DFT results

formula & symmetry & case & theory & remark & result \\
\hline
a-InGaZnO (In:Ga:Zn = 4:1:1) & - & O atom (bonded to 2 In and 1 Ga; to 3 In and 1 Ga without the defect; 3.19 Å from the defect) at interstitial H (charge -1; as H on metal; nearest metals In at 1.8 Å, In at 2.5 Å, In at 2.9 Å, Zn at 3.3 Å and Zn at 3.5 Å) & HSE06 on r2SCAN geometries & such values missed their lab check; a learned potential made the glass; usually not the lowest form at this charge; includes a lasting rearrangement of the glass & NQCC C_Q for ¹⁷O 3.92 MHz \\
gallium zinc oxide (amorphous, 1 Ga per 2 Zn) & - & O atom (bonded to 4 Zn; 3.82 Å from the defect) at interstitial H (charge -1; as H on metal; nearest metals Zn at 1.7 Å, Zn at 1.7 Å, Zn at 2.8 Å, Ga at 2.8 Å and Zn at 3.1 Å) & LAK on r2SCAN geometries & such values missed their lab check; a learned potential made the glass; usually not the lowest form at this charge & NQCC C_Q for ¹⁷O 2.39 MHz \\
amorphous-phase InGaZnO₄ & - & O atom (bonded to 2 In and 1 Ga; 2.58 Å from the defect) at an O vacancy holding one H (charge -1; as H on metal; the missing O was bonded to 1 In and 3 Zn; nearest metals In at 1.4 Å, Zn at 2.2 Å, Zn at 2.4 Å, Zn at 3.0 Å and In at 3.2 Å) & LAK on r2SCAN geometries & such values missed their lab check; a learned potential made the glass; metals trap two of the electrons, and in HSE06 such forms are almost never as stable as charge +1; includes a lasting rearrangement of the glass & NQCC C_Q for ¹⁷O 3.32 MHz \\
CH₃CH(CH₂)OH* on Cu(111) & - & - & rev-vdW-DF2 & - & q_ads (Bader) -0.24 e; adsorption-induced work function shift Δφ for a surface area of 0.9 nm² per adsorbate -0.87 eV; maximum harmonic vibrational wavenumber of the adsorbate 3608 1/cm \\
gas-phase dissociative ionization e⁻ + Ir(hfac)(C2H4) → Ir(C2H4) + hfac⁺ (rearranged) + 2 e⁻ & - & hfac: hexafluoroacetylacetonato & r2SCAN-D4//ωB97X-D3(BJ) & not checked against measurements & thermochemical threshold E_th(0 K) 14.19 eV \\
interstitial Li in amorphous Si₄O₅N₂ & - & Fermi level at mid-gap & PBEsol on r2SCAN geometries & not checked against measurements; a learned potential made the glass & equilibrium charge state 1 e \\
initially bare GaN(10-10) surface at HCl coverage of 3.0 nm⁻² & - & removal of one surface atom as NH3(g), 0.99 nm² cell & HSE06//r2SCAN+rVV10 & not checked against measurements; an upper bound & ΔE_rem (minimum over sites found, any ligands supplied by the surface) 5.68 eV \\
gaseous SF3 & - & name: sulfur trifluoride & binary-encounter-Bethe (BEB) theory on Hartree-Fock orbitals with an ωB97M-V threshold & not checked against measurements & electron energy at the ionization cross section maximum 114 eV \\
yttrium and phosphorus co-doped HfO₂, monoclinic P21/c polymorph, 9.38% and 9.38% of cation sites respectively & - & stress-free, one quasi-random Hf26Y3P3O64 cell & r2SCAN+rVV10 & - & effective coordination number of oxygen 2.8; mean bond distance of O to its bonded neighbours 2.009 angstrom \\
a-InGaZnO (In:Ga:Zn = 2:1:3) & - & O atom (bonded to 1 In and 2 Zn; 2.87 Å from the defect) at an O vacancy holding two H (charge +2; as one H on metal and a hydroxyl; the missing O was bonded to 1 In and 2 Zn; nearest metals Zn at 1.9 Å, In at 2.2 Å, Zn at 2.4 Å, In at 3.1 Å and Zn at 3.6 Å) & r2SCAN & such values missed their lab check; a learned potential made the glass; the sign means little, as η is near 1 & NQCC C_Q for ¹⁷O 2.24 MHz; electric field gradient asymmetry parameter 0.90 \\
Si(110), with one H on each top Si atom & - & reaction BuSH → SBu* + H* (by S-H scission, opening one of the surface's Si-Si bonds; BuSH = butanethiol), 1.25 nm² cell & r2SCAN+rVV10 & not checked against measurements & reaction energy from the separated reactants to the adsorbed products -0.24 eV \\
quartz (silica) & P3₂21 & vacancy–hafnium defect pair (VO–HfSi), charge +1, spin 1/2, about C1 symmetry, nucleus: O with 2 Si at 1.58 to 1.64 Å, 1.58 Å from the atom with the most spin & HSE06 & this charge is never the stable one & isotropic ¹⁷O HFCC -34.9 MHz; ¹⁷O anisotropic hfi parameter (A∥ − a)/2 -11.9 MHz; ¹⁷O quadrupole coupling constant -5.31 MHz; asymmetry parameter η 0.38; ∫(ρ↑ − ρ↓) dV over the atom's Voronoi cell 0.072 electrons; integrated s spin density inside the atomic PAW sphere 0.004 electrons \\
amorphous Si₃N₄ with 4.3 NH₂ and 4.3 NH per 100 Å² of surface & - & reaction aniline → NHPh* + H* (by N-H scission, opening one of the surface's Si-N bonds), 1.16 nm² cell & HSE06-D3(BJ)//r2SCAN+rVV10 & r2SCAN+rVV10 missed its lab check on barriers; its edge-sharing tetrahedra may be unusually reactive; one patch of a glass that a learned potential made; the slab has a lower form & E_TS − E(separated reactants) 0.61 eV \\
CF adsorbed on the clean Rh(111) surface & - & coverage 1.01 per nm², intact & rev-vdW-DF2 & - & shortest C_ads–Rh_surf bond distance 1.98 angstrom \\
cubic diamond (carbon) & - & gadolinium substitutional (GdC) & r2SCAN & - & Gd–C nearest-neighbour bond length for charge +2 1.94 angstrom; gadolinium displacement from the lattice site in the +2 charge state 0.33 angstrom; Gd–C nearest-neighbour bond length for charge 0 1.95 angstrom; gadolinium displacement from the lattice site in the 0 charge state 0.30 angstrom; Gd–C nearest-neighbour bond length for charge -1 1.97 angstrom; gadolinium displacement from the lattice site in the -1 charge state 0.10 angstrom \\
antipolar o-Hf₀.₅Zr₀.₅O₂ (Pbca) with 3.12% Sr cation substitution compensated by 1.56% vacancies on the O sublattice & - & stress-free, one quasi-random Zr16Hf15SrO63 cell & PBEsol & not checked against measurements & shortest pseudocubic lattice parameter 5.013 angstrom; pseudocubic lattice parameter b_pc, with a_pc ≤ b_pc ≤ c_pc 5.087 angstrom; longest pseudocubic lattice parameter 5.246 angstrom \\
interstitial O in a stack of orthorhombic Hf0.5Zr0.5O2 between TiN(111) electrodes & - & 1.2 Å from the electrode's outer plane at interface 2, 6.3×10¹³ per cm² & LAK & one site in one model & Bader charge transfer from defect to electrode, in electrons gained by the electrode -0.82; net atomic charge of O from Bader analysis -1.42 e \\
a free-standing (010) film of 4 cation layers cut from polar orthorhombic (Pca21) Hf0.5Zr0.5O2 & - & polar axis c, Hf and Zr in alternate planes, with 2 H2O taken up on each face per 27 Å² cell & HSE06 on r2SCAN+rVV10 geometries & not checked against measurements; sensitive to the arrangement of H; the k-mesh can miss a band edge & electron affinity from the bulk CBM, averaged over both surfaces 2.08 eV \\
Si₂H₆* → 2 SiH₃* on the Si-terminated IrSi(011) surface (b < a < c) & - & - & RPBE//rev-vdW-DF2 & it probably has a faster way to split; only an estimate, as no saddle converged; further bonds break past the saddle & apparent activation barrier, referenced to the gas-phase reactant 1.04 eV \\
amorphous InGaZnO₄ capped with amorphous SiO₂ (model no. 2) & - & In atom (bonded to 4 O at 2.12 to 2.36 Å and 1 Si at 2.65 Å; 1.9 Å from the defect's centre; 1.1 Å into the amorphous InGaZnO4 from the interface) at an O vacancy (charge 0; 0.4 Å into the amorphous SiO2 from the interface) in a stack & PBEsol ΔSCF on HSE06 geometries & atoms' shifts narrowly missed their lab check; one small model of the interface; includes a wider rearrangement of the stack & In 3d BE shift (reference: mean peak position inside the amorphous InGaZnO₄, defect absent) -0.02 eV; initial-state component of the In 3d binding-energy shift, referenced to the average peak position inside the pristine a-InGaZnO₄ 0.02 eV; final-state contribution to the In 3d core-level shift relative to the mean line inside defect-free amorphous InGaZnO₄ -0.04 eV \\
wurtzite ZnO & P63mc & Pd on Zn's site & HSE06 & less sure for a partly filled d or f shell; a charge may not be stable; the host's gap may be too narrow & ε(0/-) − E_v 2.44 eV; E_c − ε(0/-) 0.10 eV \\
a shorted capacitor of tetragonal (P4mm) BaTiO3 (001) between Cr(001) electrodes & - & 17 cation planes thick, ending in TiO2, bcc Cr strained to fit the film, abrupt single-domain model & HSE06 band edges on the r2SCAN+rVV10 line-up & this method missed its lab check; sensitive to spin; carriers spilled into the film in r2SCAN+rVV10, so barriers and fields reflect a pinned band edge, not the interface & electron barrier height for polarization directed away from the interface 0.94 eV; n-type SBH (polarization into the interface) 0.30 eV; hole Schottky barrier height with polarization pointing away from the interface 2.38 eV; hole SBH at the interface on the head side of the polarization vector 3.02 eV \\
clean Ru(0001) & - & ordered monolayer of the phosphonic acid C8H19O3P (R-PO(OH)2 → RPO3H* + ½ H2, R = octyl), 3.97 molecules per nm², 1 per cell & rev-vdW-DF2 & this kind of calculation missed its lab check; such changes were mostly too negative & work-function modification Δϕ due to the coating -2.53 eV \\
a shorted capacitor of polar (Pca21) Hf0.5Zr0.5O2 (001) between Ti-ended TiN(111) electrodes & - & 8 cation planes thick, ordered alloy, at -2% biaxial strain, rock-salt TiN strained to fit the film, abrupt single-domain model, polarization counted from cubic fluorite & PBEsol on r2SCAN+rVV10 geometries & the same calculation in HSE06 missed its lab check & electron barrier height for polarization directed away from the interface 0.88 eV; n-type SBH (polarization into the interface) 0.51 eV; hole Schottky barrier height with polarization pointing away from the interface 3.17 eV; hole SBH at the interface on the head side of the polarization vector 3.54 eV \\